monoclinic BiSn3Cu4Ni6 [Cm] was studied in vdW-DF2, where its near-Fermi-level density of states (DOS, window half-width ≈ 0.4 eV) equals 0.527 states/eV per atom.

Within DFT (LDA), the (100) tetragonal GaBa surface [I4/mmm] (film 14.6 angstroms in thickness) is found to have a work function φ of 2.62 eV.

A Sn_Ga center in L12 Ga3Sc (1 out of 24) was studied in DFT-HSE06 (remark: doubtful), where its near-Fermi-level density of states (DOS, window half-width ≈ 0.4 eV) equals 0.297 states/eV per atom.

trigonal SnInSb [P3m1] was studied in DFT (LDA), where its near-Fermi-level density of states (DOS, window half-width ≈ 0.2 eV) equals 0.394 states/eV per atom and its mean carrier speed at the Fermi energy equals 8.526 10⁵ m/s.

monoclinic InCd2Sc3O8 [Cm] was studied in DFT (LDA) (remark: doubtful: it includes the strain energy of another functional's geometry), where its formation energy from the elements equals -2.64 eV per atom.

Bi4SO3Te2 [C222] was studied in rMS-RPBEl (remark: doubtful: it includes the strain energy of another functional's geometry), where its formation energy referenced to the I4/mmm phases of Bi2O2Te and Bi2S2Te equals 86.06 meV per atom.

Within DFT-r2SCAN, La4YSe5 [I4/m] is found to have a formation energy from the elements of -2.20 eV per atom.

Within BEEF-vdW, an As_S center in a sheet of VCu2S4 (1 out of 16) (remark: doubtful) is found to have a work function φ of 6.08 eV.

Within DFT (LDA), the (110) tetragonal Al2Os surface [I4/mmm] (film 8.9 angstroms in thickness) is found to have a work function φ of 4.62 eV.

Within TPSSh, orthorhombic SiS [Cmc21] (remark: doubtful: a label or description may not fit the structure that was computed) is found to have a calculated energy band gap of 0.71 eV.

the (100) triclinic RaI4 surface [P-1] (film 17.4 angstroms in thickness) was studied in HISS, where its VBM depth below vacuum equals 6.59 eV.

monoclinic CdZnSn2Sr2Sb4 [Cm] was studied in DFT-PBEsol, where its formation energy from the elements equals -0.42 eV per atom.